Simulation summary

compound & space group & theory & remark & alloy formation enthalpy from the Pnma parent compounds CdSeO3 and ZnSeO3 [meV atom⁻¹] \\
\hline
ZnCdSe2O6 & P21/c & PBE+D3 & doubtful: it includes the strain energy of another functional's geometry & 2.012 \\